DFT results

bare amorphous HfO2, MoO2Cl2 adsorbed on a full inhibitor layer of aniline (bound by aniline → C6H6N* + H*; 1.7 per nm²), less one molecule per cell,, 1.19 nm² cell / rev-vdW-DF2//r2SCAN+rVV10 (remark: not checked against measurements; one patch of a glass that a learned potential made; the reference layer relaxed to a lower form) / molecular E_ads, negative for exothermic adsorption -1.71 eV